| crystal | symmetry | system | method | remark | structural relaxation energy of the q = 0 state from the atomic positions of the q = -1 state [eV] | electron–phonon coupling strength (Huang–Rhys factor) in charge state 0, from the geometry of charge state -1 | 1D effective phonon energy ħΩ, charge 0, 0/-1 CCD [meV] | structural relaxation energy of the q = -1 state from the atomic positions of the q = 0 state [eV] | electron–phonon coupling strength (Huang–Rhys factor) in charge state -1, from the geometry of charge state 0 | 1D effective phonon energy ħΩ, charge -1, 0/-1 CCD [meV] |
|---|---|---|---|---|---|---|---|---|---|---|
| rutile SnO$_2$ | P4$_2$/mnm | Rh atom occupying a Sn lattice site, net spin 1 μB at charge 0 and 0 μB at charge -1 | hybrid DFT (HSE06) | such values missed their lab check | 0.68 | 10 | 59 | 0.70 | 11 | 60 |